r2SCAN+rVV10 run on Cl-terminated Ge(111) (one Cl per top Ge) with 0.8 O per nm² adsorbed, removal of one surface atom as GeO(g), 1.25 nm² cell (remark: not checked against measurements; a rebuilt layer, which a real surface needn't reach; an upper bound) finished: energy required for removal at the least strongly held site found, any ligands being taken from the surface = 3.56 eV